At the r2SCAN level, an O atom (bonded to 2 Ga and 1 Zn at 1.88 to 1.97 Å) in amorphous InGaZnO4 generated with a cooling rate of 3 K/ps (quenched, defect-free, sample ID 2) (remark: such values missed their lab check; a learned potential made the glass) shows a NQCC C_Q for ¹⁷O of 4.81 MHz and an electric-field-gradient (EFG) asymmetry η of 0.60.